Computed values

Within HSE06 hybrid DFT, CoRu3Si4Zr4 (P-1) is found to have a density of states within about 0.4 eV of the Fermi energy of 0.390 states/eV per atom.

Neutral Sc on the K site in K2O6RuSc (Fm-3m) (pure-element reservoirs, 40-atom supercell) was studied in SevenNet-l3i5 (machine-learned potential), where its formation enthalpy equals -6.04 eV.